We ran HSE06 hybrid DFT on Ag8SeTe3 [P1] and found that its computed largest spacing between adjacent energy levels near the Fermi level is 0.607 eV and its computed HOMO-LUMO energy gap ΔE_HL is 0.607 eV.
We ran GGA-PBEsol on the SrInAlTe4 (100) surface [P4/nbm] (4.1 Å film) and found that its valence band maximum below the vacuum level is 5.48 eV.
We ran GAM on NbCo [Pnma] and found that its density of electronic states g(E) within roughly 0.2 eV on either side of the Fermi level is 0.855 states/eV per atom.
We ran r2SCAN meta-GGA on Ba2Pd6AlAs [R-3m] and found that its a is 6.684 Å and its c lattice constant is 17.03 Å.